Simulation summary

We ran r²SCAN on Ag at the hcp Ru Σ13 (31-40)[0001] symmetric tilt boundary (solute swapped for a Ru atom 0.7 Å from the plane of the boundary, one per 0.83 nm² of boundary area) (remark: this method missed its lab check) and found that its segregation energy relative to a substitutional site in bulk Ru (negative = favorable segregation) is -0.39 eV.